First-principles data

With r²SCAN+rVV10, we obtain for Ti<sub>3</sub>Nb<sub>6</sub>Se (Cmcm, no. 63) a crystal density of 7.46 g/cm³, an E<sub>coh</sub> of 6.05 eV per atom and a density of states at the Fermi energy of 1.095 per eV per atom.